Computed values

- Fe3PtPd2Ni2 (Cm, #8): GGA-PBEsol lattice constant a 5.196 Å, lattice constant b 14.76 Å, lattice constant c 2.632 Å
- Ag4Cd2Ge2SeSTe6 (Pm, #6): GGA-PBEsol volume 29.2 Å³ per atom
- n = 2 Ruddlesden–Popper Sr3Ti2O7, In at the Sr position (12-fold site), 1 in every 6 substituted: PBEsol+U (remark: doubtful) net spin moment of the cell 0.375 μB, largest spin moment on one atom 0.187 μB
- Mg3TiRh4 (P4/mmm, #123), Pd at the Rh position, 1 in every 16 substituted: r2SCAN+D3(BJ) substitution energy -0.27 eV
- BaZrNb2O8 (P-3m1): GGA-PBEsol mean electron mass 0.96 electron masses
- YRhAu2 (I4/mmm, #139), neutral Y-on-Au antisite defect, 36-atom supercell: r²SCAN density of states within about 0.4 eV of the Fermi level 0.330 states/eV per atom
- Y3ScIn4 (P4/mmm): HSE density of states within about 0.2 eV of the Fermi level 0.406 states/eV per atom
- CuSn4 (101) (P4/nbm, #125), t_film = 6.4 Å: LDA surface energy 0.67 J/m²
- Ca8Y (001) (I4/mmm, #139), t_film = 10.9 Å: r²SCAN mean distance to the nearest neighbour 3.759 Å, distance between the film's outermost nuclei 8.287 Å, shortest distance between two atoms 3.642 Å
- CaBiTe2Br (C2/m, #12): GGA-PBEsol mean electron mass 0.21 electron masses
- CmO2 (Fm-3m, #225), In at the Cm position, 1 in every 8 substituted: HSE net spin moment of the cell 41 μB, largest spin moment on one atom 5.797 μB
- Zr2O (P-3m1), (11-20) surface, 4.9 Å film: GGA-PBEsol surface energy 1.86 J/m²
- HfGaAl2 (I4/mmm, #139), Si at the Al position, 1 in every 18 substituted: r²SCAN density of states within about 0.4 eV of the Fermi level 0.260 states/eV per atom
- Zr2ZnN (100) (Cmcm, #63), t_film = 4.9 Å: HSE work function 3.30 eV
- Au6InSb (P-6m2, #187): r²SCAN (remark: doubtful: it relaxed to a cell whose proportions differ from the given one's by over 8%) highest zone-centre vibration of the computed cell 153.5 cm⁻¹
- SrCu2O3 (Cmmm, #65), Br at the O position (6-fold site), 1 in every 18 substituted: HISS density of states within about 0.4 eV of the Fermi level 0.242 states/eV per atom
- AgZnBi (C2/m, #12), Cu at the Zn position, 1 in every 8 substituted: HSE substitution energy 0.06 eV
- Nb4SnC2P (P-6m2, #187), Al at the Sn position, 1 in every 4 substituted: GGA-PBEsol substitution energy -0.10 eV
- AgZnGa (I4mm): r²SCAN energy of formation 0.04 eV per atom
- Ru2BiPb3 (C2/m, #12): HISS volume 25.0 Å³ per atom
- La2RhSi3 (P6/mmm), neutral N interstitial, 24-atom cell: r2SCAN+SOC density of states within about 0.4 eV of the Fermi level 0.388 states/eV per atom
- Pd7CuP2 (Fmmm), Au substituting for Pd (12-fold site), 1 in 21: MACE-MPA-0 (machine-learned potential) substitution energy 0.11 eV
- NiAgS4 (P2/c), neutral Ni-on-Ag antisite, 24-atom cell, from the pure elements: GGA-PBEsol defect formation energy -0.20 eV
- Y2Sc3InN6 (P2/m, #10), neutral N vacancy (next to 1 In, 3 Sc and 2 Y), 24-site supercell, all Δμ = 0 relative to the elemental phases: BLYP (remark: doubtful: it includes the strain energy of another functional's geometry) defect formation energy 3.05 eV
- K4Ta3BiO12 (Im-3m, #229), Nb at the Ta position, 1 in every 6 substituted: HSE theoretical widest gap near the Fermi level 2.254 eV, theoretical gap between filled and empty levels 2.254 eV
- Pd4Hg3 (Immm, #71): GGA-PBEsol density of states within about 0.4 eV of the Fermi level 0.370 states/eV per atom, shear modulus (Hill average) 34.58 GPa, Young's modulus (Hill average) 96.43 GPa, highest zone-centre vibration of the computed cell 185.2 cm⁻¹, Poisson's ratio (Hill average) 0.394, longitudinal speed of sound in a polycrystal 3.675 km/s
- NbNi8, thin film exposing the (100) face, slab thickness ca. 11 Å, Miller indices {110} in the underlying cubic lattice, Co substitution at the outermost Ni positions: r²SCAN density of states within about 0.2 eV of the Fermi level 0.786 states/eV per atom, spin polarisation near the Fermi level -59.17 %, largest spin moment on one atom 2.054 μB
- TaW2Mo (Fm-3m, #225), neutral W vacancy, 32-site supercell, all Δμ = 0 relative to the elemental phases: SevenNet-l3i5 (machine-learned potential) defect formation energy 2.98 eV
- Sc6WSb2 (P-62m, #189): mBEEF (remark: doubtful: it includes the strain energy of another functional's geometry) energy of formation -0.53 eV per atom
- YWN3 (C2/m, #12): GGA-PBEsol (remark: doubtful: the gap is so narrow that the bands may be inverted) mean electron mass 0.36 electron masses
- CaZr2Ir2 (Fmmm, #69): WC density of states within about 0.4 eV of the Fermi level 0.662 states/eV per atom
- Ga3Bi (P4mm, #99), Sb at the Bi position, 1 in every 8 substituted: r²SCAN density of states within about 0.4 eV of the Fermi level 0.436 states/eV per atom